Calculations on an As dopant on an O site (AsO) in monoclinic HfO₂ (at the O site with 4 Hf neighbors (average distance 2.20 Å), spin moment 0 μB in the +5 charge state and 1 μB in the +4 charge state, with the +5 charge state in a metastable structure) with r²SCAN (remark: it has rearranged away from the named sites; one charge is never the lowest (negative U); an unsure charge correction; such energies were too low in their lab check) yield a vertical emission energy if radiative (electron capture at charge +5) of 1.32 eV.

With HSE, we obtain for V_O defect in amorphous InGaZnO₄ with a low density of 4.75 g/cm³ (average over 4 sites, each O site surrounded by 2 In + 1 Ga) (remark: a learned potential made the glass; probably too shallow; leaves out levels buried in the valence band) a filled Kohn-Sham defect level relative to the conduction band minimum (charge 0) of -1.93 eV.